Compound, Space group, Case, Method, Remark, Density of states within about 0.4 eV of the Fermi level [states/eV per atom]
Si3GeSn2, P3m1, "neutral Sn vacancy (site 2 of 2), 24-atom cell", LDA, -, 0.284
WMoN2, P63/mmc, "neutral Mo-on-W antisite, under +0.75% of biaxial strain in the (0001) plane (on the ordered crystal's own axes), 32-atom cell", optB88-vdW, -, 0.435
Bi13O20, I23, -, LDA, doubtful: this method may have relaxed the cell to another structure than the given one, 0.180
orthorhombic Sn₂Si₂CGe₃, Pmm2, "point defect Ga_Sn (next to 2 C), 12.5% Ga", LDA, -, 0.165